{"formula": "wurtzite GaN with Ca on 8.33% of the cation sites and Si on 8.33% of the cation sites", "case": "(0001) film at +2% biaxial strain, one quasi-random Ga40Ca4Si4N48 cell", "xc": "DFT (LDA)", "remark": "not checked against measurements", "ε_⊥^S (static, E ⊥ c)": 11.05, "low-frequency dielectric constant for E ∥ c, clamped cell": 11.50}
{"formula": "wurtzite-type GaN with zinc substituted on 16.7% and silicon on 16.7% of the cation sites", "case": "(0001) epitaxial film, +2% biaxial strain, alloy modeled by one Ga32Zn8Si8N48 SQS", "xc": "DFT (LDA)", "remark": "not checked against measurements", "ε_⊥^S (static, E ⊥ c)": 10.95, "low-frequency dielectric constant for E ∥ c, clamped cell": 11.35}
{"formula": "wurtzite Zn0.67Mg0.33O with Ce on 4.17% of the cation sites and compensating vacancies on 4.17% of the cation sites", "case": "stress-free, one quasi-random Zn28Mg16Ce2O48 cell", "xc": "DFT-r2SCAN", "remark": "not checked against measurements", "ε_⊥^S (static, E ⊥ c)": 8.08, "low-frequency dielectric constant for E ∥ c, clamped cell": 10.94}
{"formula": "wurtzite-structure Al0.67Sc0.33N with 18.8% cation-site occupancy by germanium and 6.25% charge-compensating metal-site vacancies", "case": "zero pressure, one Al20Sc16Ge9N48 SQS", "xc": "r²SCAN+rVV10", "ε_⊥^S (static, E ⊥ c)": 10.17, "low-frequency dielectric constant for E ∥ c, clamped cell": 15.62}
{"formula": "wurtzite-type AlN with zinc substituted on 6.25% and molybdenum on 2.08% of the cation sites", "case": "zero pressure, one Al44Zn3MoN48 SQS", "xc": "DFT-PBEsol", "ε_⊥^S (static, E ⊥ c)": 8.96, "low-frequency dielectric constant for E ∥ c, clamped cell": 11.20}
{"formula": "AlN in the wurtzite structure", "case": "(0001) film, equibiaxial strain -1% (tensile positive)", "xc": "DFT-r2SCAN", "remark": "not checked against measurements", "ε_⊥^S (static, E ⊥ c)": 7.61, "low-frequency dielectric constant for E ∥ c, clamped cell": 9.00}
{"formula": "wurtzite-type AlN with calcium substituted on 25% and zirconium on 25% of the cation sites", "case": "zero pressure, one Al24Ca12Zr12N48 SQS", "xc": "DFT-r2SCAN", "ε_⊥^S (static, E ⊥ c)": 11.29, "low-frequency dielectric constant for E ∥ c, clamped cell": 15.71}
{"formula": "wurtzite GaN with Sc on 33.3% of the cation sites", "case": "(0001) film at -2% biaxial strain, one quasi-random Ga32Sc16N48 cell", "xc": "r²SCAN+rVV10", "remark": "not checked against measurements", "ε_⊥^S (static, E ⊥ c)": 10.33, "low-frequency dielectric constant for E ∥ c, clamped cell": 12.07}
{"formula": "wurtzite Al0.83Sc0.17N doped with 8.33% La on the cation sites", "case": "zero pressure, one Al36Sc8La4N48 SQS", "xc": "DFT (LDA)", "ε_⊥^S (static, E ⊥ c)": 10.75, "low-frequency dielectric constant for E ∥ c, clamped cell": 14.13}
{"formula": "wurtzite Al0.67Sc0.33N with Zn on 4.17% of the cation sites and Ti on 4.17% of the cation sites", "case": "stress-free, one quasi-random Al28Sc16Ti2Zn2N48 cell", "xc": "DFT-PBEsol", "ε_⊥^S (static, E ⊥ c)": 10.46, "low-frequency dielectric constant for E ∥ c, clamped cell": 15.33}
{"formula": "wurtzite GaN with Zn on 16.7% of the cation sites and Zr on 16.7% of the cation sites", "case": "(0001) film at -2% biaxial strain, one quasi-random Ga32Zn8Zr8N48 cell", "xc": "DFT-PBEsol", "remark": "not checked against measurements", "ε_⊥^S (static, E ⊥ c)": 11.67, "low-frequency dielectric constant for E ∥ c, clamped cell": 14.21}
{"formula": "wurtzite Ga0.75Sc0.25N doped with 8.33% B on the cation sites", "case": "zero pressure, one Ga32Sc12B4N48 SQS", "xc": "DFT (LDA)", "remark": "not checked against measurements", "ε_⊥^S (static, E ⊥ c)": 11.57, "low-frequency dielectric constant for E ∥ c, clamped cell": 13.08}
{"formula": "wurtzite-type ZnO with lithium substituted on 25% and scandium on 25% of the cation sites", "case": "zero pressure, one Zn24Li12Sc12O48 SQS", "xc": "r²SCAN+rVV10", "remark": "not checked against measurements", "ε_⊥^S (static, E ⊥ c)": 8.83, "low-frequency dielectric constant for E ∥ c, clamped cell": 18.64}
{"formula": "wurtzite-type GaN with calcium substituted on 25% and tin on 25% of the cation sites", "case": "zero pressure, one Ga24Ca12Sn12N48 SQS", "xc": "r²SCAN+rVV10", "remark": "not checked against measurements; the gap is narrow, which makes responses unsure", "ε_⊥^S (static, E ⊥ c)": 11.60, "low-frequency dielectric constant for E ∥ c, clamped cell": 12.98}
{"formula": "wurtzite-type AlN with calcium substituted on 8.33% and zirconium on 8.33% of the cation sites", "case": "(0001) epitaxial film, +1% biaxial strain, alloy modeled by one Al40Ca4Zr4N48 SQS", "xc": "DFT-PBEsol", "remark": "not checked against measurements", "ε_⊥^S (static, E ⊥ c)": 9.73, "low-frequency dielectric constant for E ∥ c, clamped cell": 12.50}
{"formula": "wurtzite AlN doped with 16.7% Gd on the cation sites", "case": "(0001) epitaxial film, -1% biaxial strain, alloy modeled by one Al40Gd8N48 SQS", "xc": "DFT-r2SCAN", "remark": "not checked against measurements", "ε_⊥^S (static, E ⊥ c)": 9.31, "low-frequency dielectric constant for E ∥ c, clamped cell": 11.22}